Relaxed structures from a DFT study of Pt at the Σ3 (112)[1-10] symmetric tilt grain boundary in fcc Cu

They can include metastable forms and reference structures, such as a clean host or a free molecule. Learned potentials proposed many of the starting structures, and made any amorphous part.

A periodic cell (Cu231Pt), relaxed in r2SCAN with the first 20 atoms held:
232
Lattice="5.0567 6.1932 0 -5.0567 6.1932 0 0 0 42.5377" pbc="T T T"
Cu 0 0.061 0.922
Cu -1.264 4.151 0.874
Cu 1.264 4.15 0.874
Cu -2.528 6.254 0.922
Cu 0 6.254 0.922
Cu 2.528 6.254 0.922
Cu -1.264 10.344 0.874
Cu 1.264 10.344 0.874
Cu -2.529 3.63 40.982
Cu 0 3.63 40.982
Cu 2.529 3.63 40.982
Cu 0 9.823 40.982
Cu -3.793 5.758 41.424
Cu -1.264 5.758 41.424
Cu 1.264 5.758 41.424
Cu 3.793 5.758 41.424
Cu -1.264 1.926 42.401
Cu 1.264 1.926 42.401
Cu -1.264 8.119 42.401
Cu 1.264 8.119 42.401
Cu 0.001 2.334 2.022
Cu -2.527 8.527 2.023
Cu 0.002 8.527 2.022
Cu 2.53 8.527 2.022
Cu -3.791 6.594 2.96
Cu -1.262 6.594 2.96
Cu 1.266 6.594 2.96
Cu 3.794 6.594 2.959
Cu -2.525 4.51 3.224
Cu 0.003 4.51 3.224
Cu 2.532 4.51 3.224
Cu 0.003 10.703 3.224
Cu -1.261 2.559 4.205
Cu 1.267 2.559 4.205
Cu -1.261 8.752 4.205
Cu 1.267 8.752 4.205
Cu 0.002 0.52 5.03
Cu -2.526 6.713 5.03
Cu 0.002 6.713 5.03
Cu 2.53 6.713 5.03
Cu -3.791 4.649 5.542
Cu -1.263 4.649 5.542
Cu 1.266 4.649 5.542
Cu 3.794 4.649 5.542
Cu 0.001 2.622 6.39
Cu -2.527 8.815 6.39
Cu 0.001 8.815 6.39
Cu 2.53 8.815 6.39
Cu -3.792 6.748 7.153
Cu -1.264 6.748 7.153
Cu 1.265 6.748 7.153
Cu 3.793 6.748 7.153
Cu -2.53 4.69 7.79
Cu -0.001 4.69 7.789
Cu 2.527 4.69 7.79
Cu -0.001 10.883 7.789
Cu -1.266 2.641 8.574
Cu 1.263 2.641 8.574
Cu -1.266 8.834 8.575
Cu 1.263 8.834 8.574
Cu -0.002 0.577 9.312
Cu -2.53 6.771 9.313
Cu -0.002 6.771 9.312
Cu 2.526 6.771 9.313
Cu -3.796 4.713 10.001
Cu -1.267 4.713 10.001
Cu 1.261 4.713 10.001
Cu 3.789 4.713 10.001
Cu -0.003 2.658 10.76
Cu -2.532 8.851 10.761
Cu -0.003 8.851 10.76
Cu 2.525 8.851 10.761
Cu -3.797 6.791 11.489
Cu -1.268 6.791 11.489
Cu 1.26 6.791 11.489
Cu 3.788 6.791 11.489
Cu -2.534 4.732 12.194
Cu -0.005 4.731 12.194
Cu 2.523 4.731 12.194
Cu -0.005 10.924 12.194
Cu -1.27 2.674 12.953
Cu 1.258 2.674 12.952
Cu -1.269 8.867 12.952
Cu 1.259 8.867 12.953
Cu -0.006 0.616 13.67
Cu -2.535 6.81 13.668
Cu -0.006 6.809 13.67
Cu 2.522 6.809 13.671
Cu -3.799 4.747 14.378
Cu -1.272 4.747 14.378
Cu 1.257 4.748 14.378
Cu 3.786 4.748 14.378
Cu -0.007 2.69 15.156
Cu -2.535 8.885 15.153
Cu -0.007 8.883 15.156
Cu 2.521 8.883 15.157
Cu -3.798 6.829 15.846
Cu -1.274 6.829 15.846
Cu 1.256 6.83 15.849
Cu 3.785 6.83 15.849
Cu -0.011 4.763 16.55
Cu 2.52 4.766 16.548
Cu -0.006 10.956 16.55
Cu -2.537 4.762 16.554
Cu -1.272 2.709 17.384
Cu 1.257 2.709 17.376
Cu -1.275 8.902 17.376
Cu 1.254 8.902 17.384
Cu -0.001 0.66 18.008
Cu -2.538 6.854 18.014
Cu -0.018 6.853 18.008
Cu 2.519 6.856 18.015
Cu -3.802 4.783 18.714
Cu -1.274 4.783 18.715
Cu 1.256 4.776 18.703
Cu 3.781 4.776 18.702
Cu -0.01 2.764 19.677
Cu -2.539 8.953 19.673
Cu -0.012 8.958 19.676
Cu 2.518 8.954 19.681
Cu -3.792 6.827 20.149
Cu -1.284 6.827 20.149
Cu 1.219 6.816 20.112
Cu 3.818 6.815 20.113
Cu 1.227 4.442 21.095
Cu -1.281 4.504 21.105
Cu -1.249 10.635 21.094
Cu 1.258 10.696 21.105
Cu -1.244 2.294 22.044
Cu 1.217 8.487 22.043
Cu 1.26 2.239 22.088
Cu -1.289 8.432 22.088
Cu 0.02 0.141 22.238
Cu -2.54 6.329 22.237
Cu -0.042 6.336 22.238
Pt 2.517 6.331 22.237
Cu -2.542 4.03 23.275
Cu -0.012 4.038 23.285
Cu 2.515 3.993 23.317
Cu -0.016 10.23 23.285
Cu -3.803 5.924 24.287
Cu -1.282 5.924 24.286
Cu 1.223 5.923 24.34
Cu 3.805 5.922 24.341
Cu -0.009 1.834 24.427
Cu -0.025 8.028 24.427
Cu 2.512 8.027 24.429
Cu -2.545 8.011 24.457
Cu -1.282 3.735 25.471
Cu 1.244 3.729 25.49
Cu -1.275 9.922 25.491
Cu 1.249 9.928 25.471
Cu -2.544 5.751 26.346
Cu -0.028 5.745 26.363
Cu 2.513 5.741 26.368
Cu -0.002 11.938 26.363
Cu -1.278 1.627 26.778
Cu 1.249 1.628 26.798
Cu -1.28 7.821 26.798
Cu 1.247 7.82 26.778
Cu -2.544 3.645 27.666
Cu -0.02 3.642 27.676
Cu 2.513 3.641 27.68
Cu -0.011 9.835 27.676
Cu -3.802 5.717 28.461
Cu -1.282 5.717 28.461
Cu 1.248 5.718 28.461
Cu 3.781 5.718 28.462
Cu -0.013 1.587 29.064
Cu -2.541 7.78 29.068
Cu -0.012 7.78 29.063
Cu 2.516 7.782 29.057
Cu -1.278 3.639 29.862
Cu 1.251 3.64 29.864
Cu -1.275 9.833 29.864
Cu 1.254 9.833 29.862
Cu -2.539 5.712 30.614
Cu -0.012 5.713 30.61
Cu 2.517 5.713 30.609
Cu -0.01 11.906 30.61
Cu -1.274 1.583 31.285
Cu 1.255 1.583 31.288
Cu -1.273 7.777 31.288
Cu 1.255 7.777 31.285
Cu -2.538 3.645 32.053
Cu -0.01 3.646 32.051
Cu 2.519 3.646 32.053
Cu -0.008 9.839 32.051
Cu -3.801 5.713 32.786
Cu -1.272 5.713 32.786
Cu 1.256 5.713 32.783
Cu 3.785 5.713 32.783
Cu -0.007 1.587 33.486
Cu -2.535 7.78 33.487
Cu -0.006 7.78 33.486
Cu 2.522 7.779 33.486
Cu -1.271 3.65 34.246
Cu 1.257 3.651 34.245
Cu -1.27 9.844 34.246
Cu 1.258 9.844 34.246
Cu -2.534 5.716 34.965
Cu -0.005 5.716 34.965
Cu 2.523 5.716 34.964
Cu -0.006 11.909 34.965
Cu -1.269 1.591 35.674
Cu 1.26 1.591 35.675
Cu -1.268 7.784 35.675
Cu 1.26 7.784 35.674
Cu 2.525 3.655 36.45
Cu -2.532 3.655 36.451
Cu -0.004 3.655 36.451
Cu -0.004 9.849 36.451
Cu -3.795 5.716 37.143
Cu -1.267 5.716 37.143
Cu 1.262 5.716 37.143
Cu 3.789 5.716 37.143
Cu -0.002 1.596 37.851
Cu -2.53 7.789 37.851
Cu -0.002 7.79 37.851
Cu 2.527 7.79 37.851
Cu -1.265 3.659 38.678
Cu 1.263 3.66 38.677
Cu -1.266 9.853 38.677
Cu 1.263 9.853 38.678
Cu -2.529 5.713 39.306
Cu 0 5.713 39.306
Cu 2.528 5.713 39.306
Cu -0.001 11.906 39.306
Cu -1.263 1.602 40.013
Cu 1.265 1.602 40.013
Cu -1.263 7.795 40.013
Cu 1.265 7.795 40.013

A slab (Cu231Pt), relaxed in r2SCAN with the first 20 atoms held:
232
Lattice="5.0567 6.1932 0 -5.0567 6.1932 0 0 0 54.39" pbc="T T F"
Cu -2.526 3.67 26.237
Cu 0.003 3.67 26.237
Cu 2.531 3.67 26.237
Cu 0.003 9.863 26.237
Cu -3.79 5.796 26.675
Cu -1.262 5.796 26.675
Cu 1.267 5.796 26.675
Cu 3.795 5.796 26.675
Cu -1.262 1.969 27.656
Cu 1.267 1.969 27.656
Cu -1.262 8.162 27.656
Cu 1.267 8.162 27.656
Cu 0.003 0.103 28.703
Cu -1.262 4.193 28.675
Cu 1.267 4.193 28.675
Cu -2.526 6.297 28.703
Cu 0.003 6.297 28.703
Cu 2.531 6.297 28.703
Cu -1.262 10.386 28.675
Cu 1.267 10.386 28.675
Cu 1.25 3.737 6.447
Cu 1.23 9.93 6.448
Cu -1.288 9.994 6.414
Cu -1.288 3.72 6.451
Cu -2.57 5.74 7.05
Cu -0.006 5.741 7.049
Cu 2.51 5.784 7.072
Cu -0.029 11.978 7.073
Cu 1.201 1.622 7.737
Pt -1.29 7.823 7.676
Cu 1.279 7.815 7.737
Cu -1.288 1.625 7.756
Cu -2.554 3.68 8.54
Cu -0.024 3.681 8.539
Cu 2.491 3.718 8.547
Cu -0.014 9.911 8.548
Cu -3.818 5.784 9.255
Cu -1.29 5.755 9.266
Cu 1.239 5.784 9.255
Cu 3.766 5.791 9.255
Cu -0.026 1.651 9.981
Cu -2.561 7.846 9.983
Cu -0.018 7.846 9.983
Cu 2.503 7.845 9.981
Cu -1.289 3.717 10.72
Cu 1.238 3.725 10.718
Cu -1.289 9.921 10.722
Cu 1.241 9.918 10.718
Cu -2.552 5.786 11.449
Cu -0.023 5.787 11.449
Cu 2.503 5.789 11.445
Cu -0.022 11.982 11.445
Cu -1.287 1.654 12.176
Cu 1.244 1.657 12.17
Cu -1.287 7.851 12.173
Cu 1.24 7.851 12.17
Cu -2.55 3.72 12.909
Cu -0.022 3.719 12.908
Cu 2.507 3.721 12.907
Cu -0.022 9.914 12.907
Cu -3.814 5.786 13.639
Cu -1.285 5.785 13.639
Cu 1.244 5.786 13.64
Cu 3.772 5.783 13.638
Cu -0.019 1.655 14.367
Cu -2.548 7.849 14.367
Cu -0.02 7.849 14.367
Cu 2.508 7.848 14.367
Cu -1.283 3.719 15.099
Cu 1.246 3.719 15.097
Cu -1.282 9.912 15.099
Cu 1.245 9.912 15.098
Cu -2.545 5.782 15.828
Cu -0.017 5.782 15.829
Cu 2.512 5.782 15.829
Cu -0.018 11.976 15.829
Cu -1.28 1.653 16.556
Cu 1.248 1.654 16.556
Cu -1.28 7.846 16.557
Cu 1.248 7.847 16.556
Cu -2.543 3.716 17.292
Cu -0.015 3.716 17.293
Cu 2.513 3.717 17.293
Cu -0.015 9.91 17.293
Cu -3.806 5.779 18.019
Cu -1.278 5.778 18.02
Cu 1.251 5.779 18.019
Cu 3.779 5.779 18.02
Cu -0.012 1.651 18.743
Cu -2.54 7.844 18.743
Cu -0.012 7.844 18.743
Cu 2.517 7.844 18.743
Cu -1.275 3.714 19.492
Cu 1.253 3.715 19.492
Cu -1.275 9.908 19.492
Cu 1.254 9.908 19.492
Cu -2.538 5.776 20.209
Cu -0.009 5.776 20.209
Cu 2.519 5.776 20.208
Cu -0.009 11.969 20.208
Cu -1.272 1.649 20.927
Cu 1.256 1.65 20.927
Cu -1.272 7.843 20.927
Cu 1.256 7.843 20.927
Cu -2.535 3.712 21.7
Cu -0.007 3.712 21.7
Cu 2.522 3.712 21.7
Cu -0.007 9.905 21.7
Cu -3.798 5.77 22.39
Cu -1.269 5.77 22.39
Cu 1.259 5.77 22.39
Cu 3.787 5.77 22.39
Cu -0.004 1.648 23.104
Cu -2.532 7.841 23.103
Cu -0.004 7.841 23.103
Cu 2.524 7.841 23.104
Cu -1.266 3.708 23.93
Cu 1.262 3.708 23.929
Cu -1.266 9.902 23.93
Cu 1.262 9.902 23.929
Cu -2.529 5.76 24.555
Cu -0.001 5.76 24.555
Cu 2.527 5.76 24.555
Cu -0.001 11.954 24.555
Cu -1.265 1.647 25.266
Cu 1.264 1.647 25.265
Cu -1.265 7.84 25.265
Cu 1.263 7.84 25.265
Cu 0.003 2.363 29.82
Cu -2.525 8.556 29.821
Cu 0.003 8.556 29.82
Cu 2.531 8.556 29.82
Cu -3.79 6.603 30.743
Cu -1.261 6.603 30.743
Cu 1.267 6.603 30.743
Cu 3.796 6.603 30.742
Cu -2.525 4.519 31.045
Cu 0.004 4.519 31.045
Cu 2.532 4.519 31.046
Cu 0.004 10.712 31.046
Cu -1.261 2.548 32.008
Cu 1.267 2.548 32.008
Cu -1.261 8.741 32.008
Cu 1.267 8.741 32.008
Cu 0.002 0.491 32.822
Cu -2.527 6.684 32.822
Cu 0.002 6.684 32.822
Cu 2.53 6.684 32.822
Cu -1.264 4.62 33.364
Cu 1.264 4.62 33.364
Cu -1.264 10.813 33.364
Cu 1.264 10.813 33.364
Cu 0 2.582 34.197
Cu -2.529 8.775 34.197
Cu 0 8.775 34.197
Cu 2.528 8.775 34.197
Cu -3.794 6.703 34.954
Cu -1.266 6.703 34.954
Cu 1.263 6.703 34.954
Cu 3.791 6.703 34.954
Cu -2.531 4.642 35.608
Cu -0.003 4.642 35.608
Cu 2.525 4.642 35.608
Cu -0.003 10.835 35.608
Cu -1.268 2.587 36.385
Cu 1.26 2.587 36.385
Cu -1.268 8.78 36.385
Cu 1.26 8.78 36.385
Cu -0.005 0.518 37.122
Cu -2.534 6.712 37.122
Cu -0.006 6.712 37.122
Cu 2.523 6.712 37.122
Cu -1.271 4.651 37.822
Cu 1.257 4.651 37.822
Cu 3.786 4.651 37.822
Cu 1.257 10.844 37.822
Cu -0.007 2.589 38.572
Cu -2.535 8.783 38.572
Cu -0.007 8.783 38.572
Cu 2.522 8.783 38.572
Cu -3.8 6.717 39.305
Cu -1.272 6.717 39.305
Cu 1.256 6.717 39.305
Cu 3.785 6.717 39.305
Cu -2.538 4.655 40.022
Cu -0.009 4.655 40.022
Cu 2.519 4.655 40.022
Cu -0.009 10.848 40.022
Cu -1.275 2.593 40.758
Cu 1.254 2.594 40.758
Cu -1.274 8.787 40.758
Cu 1.254 8.787 40.758
Cu -0.011 0.527 41.49
Cu -2.54 6.721 41.49
Cu -0.011 6.721 41.49
Cu 2.517 6.721 41.49
Cu -3.804 4.658 42.221
Cu -1.276 4.658 42.22
Cu 1.253 4.658 42.221
Cu 3.781 4.658 42.22
Cu -0.012 2.596 42.948
Cu -2.54 8.789 42.948
Cu -0.012 8.789 42.948
Cu 2.517 8.789 42.948
Cu -3.806 6.724 43.679
Cu -1.277 6.724 43.679
Cu 1.251 6.724 43.679
Cu 3.779 6.724 43.679
Cu -2.543 4.655 44.416
Cu -0.014 4.655 44.417
Cu 2.514 4.655 44.417
Cu -0.014 10.848 44.417
Cu -1.279 2.599 45.136
Cu 1.249 2.599 45.136
Cu -1.279 8.792 45.136
Cu 1.249 8.792 45.136
Cu -0.015 0.498 45.849
Cu -2.544 6.692 45.849
Cu -0.015 6.692 45.849
Cu 2.513 6.692 45.849
Cu -1.28 4.64 46.649
Cu 1.249 4.64 46.649
Cu 3.777 4.64 46.649
Cu 1.249 10.834 46.649
Cu -0.015 2.597 47.304
Cu -2.543 8.79 47.304
Cu -0.015 8.79 47.304
Cu 2.514 8.79 47.304
Cu -3.807 6.764 47.933
Cu -1.278 6.764 47.933
Cu 1.25 6.764 47.933
Cu 3.778 6.764 47.933

A slab (Cu231Pt), relaxed in r2SCAN with the first 20 atoms held:
232
Lattice="5.0567 6.1932 0 -5.0567 6.1932 0 0 0 54.39" pbc="T T F"
Cu -2.526 3.67 26.237
Cu 0.003 3.67 26.237
Cu 2.531 3.67 26.237
Cu 0.003 9.863 26.237
Cu -3.79 5.796 26.675
Cu -1.262 5.796 26.675
Cu 1.267 5.796 26.675
Cu 3.795 5.796 26.675
Cu -1.262 1.969 27.656
Cu 1.267 1.969 27.656
Cu -1.262 8.162 27.656
Cu 1.267 8.162 27.656
Cu 0.003 0.103 28.703
Cu -1.262 4.193 28.675
Cu 1.267 4.193 28.675
Cu -2.526 6.297 28.703
Cu 0.003 6.297 28.703
Cu 2.531 6.297 28.703
Cu -1.262 10.386 28.675
Cu 1.267 10.386 28.675
Cu -1.271 3.779 6.471
Cu 1.257 3.779 6.471
Cu -1.271 9.972 6.471
Cu 1.257 9.972 6.471
Cu -2.535 5.806 7.099
Cu -0.007 5.806 7.099
Cu 2.521 5.806 7.099
Cu -0.007 11.999 7.099
Cu -1.272 1.656 7.754
Cu 1.256 1.656 7.754
Cu -1.272 7.849 7.754
Cu 1.256 7.849 7.754
Cu -2.536 3.708 8.554
Cu -0.008 3.708 8.554
Cu 2.521 3.708 8.554
Cu -0.008 9.901 8.554
Cu -3.8 5.808 9.267
Cu -1.272 5.808 9.267
Cu 1.257 5.808 9.267
Cu 3.785 5.808 9.267
Cu -0.007 1.672 9.985
Cu -2.535 7.865 9.985
Cu -0.007 7.865 9.985
Cu 2.522 7.865 9.985
Cu -1.27 3.741 10.724
Cu 1.258 3.741 10.724
Cu -1.27 9.934 10.724
Cu 1.258 9.934 10.724
Cu -2.533 5.805 11.454
Cu -0.005 5.805 11.454
Cu 2.524 5.805 11.454
Cu -0.005 11.998 11.454
Cu -1.269 1.674 12.179
Cu 1.26 1.674 12.179
Cu -1.269 7.867 12.179
Cu 1.26 7.867 12.179
Cu -2.533 3.737 12.913
Cu -0.005 3.737 12.913
Cu 2.524 3.737 12.913
Cu -0.005 9.931 12.913
Cu -3.797 5.802 13.645
Cu -1.268 5.802 13.645
Cu 1.26 5.802 13.645
Cu 3.788 5.802 13.645
Cu -0.003 1.671 14.371
Cu -2.531 7.865 14.371
Cu -0.003 7.865 14.371
Cu 2.525 7.864 14.371
Cu -1.266 3.734 15.102
Cu 1.262 3.734 15.102
Cu -1.266 9.927 15.102
Cu 1.262 9.927 15.102
Cu -2.53 5.797 15.833
Cu -0.002 5.797 15.833
Cu 2.527 5.797 15.833
Cu -0.002 11.99 15.833
Cu -1.266 1.667 16.56
Cu 1.263 1.667 16.56
Cu -1.266 7.86 16.56
Cu 1.263 7.86 16.56
Cu -2.53 3.73 17.296
Cu -0.001 3.73 17.296
Cu 2.527 3.73 17.296
Cu -0.002 9.923 17.296
Cu -3.793 5.791 18.023
Cu -1.265 5.791 18.023
Cu 1.264 5.791 18.023
Cu 3.792 5.791 18.023
Cu 0.001 1.663 18.746
Cu -2.528 7.856 18.746
Cu 0.001 7.856 18.746
Cu 2.529 7.856 18.746
Cu -1.263 3.725 19.495
Cu 1.265 3.725 19.495
Cu -1.263 9.918 19.495
Cu 1.265 9.918 19.495
Cu -2.527 5.786 20.21
Cu 0.001 5.786 20.21
Cu 2.529 5.786 20.21
Cu 0.001 11.979 20.21
Cu -1.263 1.658 20.929
Cu 1.266 1.658 20.929
Cu -1.263 7.851 20.929
Cu 1.266 7.852 20.929
Cu -2.526 3.719 21.702
Cu 0.002 3.719 21.702
Cu 2.53 3.719 21.702
Cu 0.002 9.912 21.702
Cu -3.79 5.776 22.392
Cu -1.262 5.776 22.392
Cu 1.267 5.776 22.392
Cu 3.795 5.776 22.392
Cu 0.003 1.654 23.104
Cu -2.525 7.847 23.104
Cu 0.003 7.847 23.104
Cu 2.532 7.847 23.104
Cu -1.261 3.712 23.931
Cu 1.267 3.712 23.931
Cu -1.261 9.905 23.931
Cu 1.268 9.906 23.931
Cu -2.525 5.764 24.555
Cu 0.004 5.764 24.555
Cu 2.532 5.764 24.555
Cu 0.004 11.957 24.555
Cu -1.259 1.649 25.266
Cu 1.269 1.649 25.266
Cu -1.259 7.842 25.266
Cu 1.269 7.842 25.266
Cu 0.004 2.362 29.82
Cu -2.524 8.556 29.82
Cu 0.004 8.555 29.82
Cu 2.533 8.555 29.82
Cu -3.788 6.602 30.742
Cu -1.26 6.602 30.742
Cu 1.269 6.602 30.742
Cu 3.797 6.602 30.742
Cu -2.523 4.518 31.046
Cu 0.006 4.518 31.046
Cu 2.534 4.518 31.046
Cu 0.006 10.711 31.046
Cu -1.258 2.546 32.008
Cu 1.27 2.546 32.008
Cu -1.258 8.739 32.008
Cu 1.27 8.739 32.008
Cu 0.005 0.488 32.82
Cu -2.524 6.682 32.821
Cu 0.005 6.681 32.82
Cu 2.533 6.681 32.821
Cu -1.261 4.618 33.363
Cu 1.268 4.618 33.363
Cu -1.26 10.811 33.363
Cu 1.268 10.811 33.363
Cu 0.004 2.579 34.196
Cu -2.525 8.773 34.197
Cu 0.004 8.773 34.197
Cu 2.532 8.773 34.196
Cu -3.79 6.701 34.953
Cu -1.261 6.701 34.953
Cu 1.267 6.701 34.952
Cu 3.796 6.701 34.952
Cu -2.527 4.64 35.608
Cu 0.002 4.64 35.607
Cu 2.53 4.64 35.607
Cu 0.002 10.833 35.607
Cu -1.263 2.584 36.383
Cu 1.266 2.584 36.383
Cu -1.263 8.777 36.383
Cu 1.266 8.777 36.383
Cu 0 0.515 37.12
Cu -2.528 6.709 37.12
Cu 0 6.708 37.12
Cu 2.528 6.709 37.119
Cu -3.793 4.648 37.821
Cu -1.265 4.648 37.821
Cu 1.264 4.647 37.819
Cu 3.792 4.648 37.819
Cu -0.001 2.587 38.569
Cu -2.529 8.78 38.57
Cu 0 8.78 38.569
Cu 2.528 8.78 38.571
Cu -3.795 6.715 39.303
Cu -1.265 6.715 39.302
Cu 1.264 6.714 39.302
Cu 3.79 6.714 39.302
Cu -2.531 4.652 40.02
Cu -0.001 4.652 40.021
Cu 2.526 4.653 40.021
Cu -0.004 10.845 40.02
Cu -1.267 2.589 40.757
Cu 1.262 2.591 40.756
Cu -1.268 8.785 40.756
Cu 1.26 8.782 40.757
Cu -0.005 0.525 41.487
Cu -2.532 6.717 41.487
Cu -0.003 6.718 41.487
Cu 2.525 6.718 41.49
Cu -3.798 4.654 42.215
Cu -1.267 4.654 42.215
Cu 1.262 4.657 42.221
Cu 3.787 4.656 42.221
Cu -0.003 2.595 42.948
Cu -2.533 8.788 42.945
Cu -0.006 8.787 42.948
Cu 2.524 8.788 42.945
Cu -3.8 6.72 43.673
Cu -1.269 6.72 43.673
Cu 1.258 6.723 43.678
Cu 3.787 6.724 43.678
Cu -2.535 4.656 44.405
Cu -0.004 4.657 44.416
Cu 2.522 4.66 44.422
Cu -0.009 10.85 44.416
Cu -1.272 2.594 45.132
Cu 1.244 2.597 45.12
Cu -1.257 8.79 45.12
Cu 1.259 8.788 45.132
Cu -2.534 6.671 45.846
Cu -0.011 0.498 45.851
Cu -0.002 6.691 45.851
Cu 2.522 6.691 45.851
Cu -1.276 4.63 46.634
Cu 1.264 10.823 46.634
Cu 1.235 4.665 46.673
Cu 3.809 4.665 46.672
Cu -0.034 2.597 47.33
Cu 0.024 8.79 47.33
Cu 2.523 8.789 47.301
Pt -2.534 8.774 47.359
Cu 1.27 6.769 47.946
Cu 3.776 6.769 47.946
Cu -3.836 6.695 47.962
Cu -1.231 6.696 47.962
